First-principles data

a Ga dangling bond (backed by two As and one O) near the interface of Al2O3 on cation-terminated In0.5Ga0.5As(001), 0.5 Å into the In0.5Ga0.5As from interface 1, the upper cation-terminated (001) face of In0.5Ga0.5As against Al2O3, total charge 0, reaction: among the atoms of Ga• + NH3, a step that breaks N-H and forms Ga-H and Al-O
functional: HISS
remark: one path at one site in one model; an end point may not be fully relaxed; not checked against measurements
E_IS − E(DB⁰) − E(NH₃, gas): -0.32 eV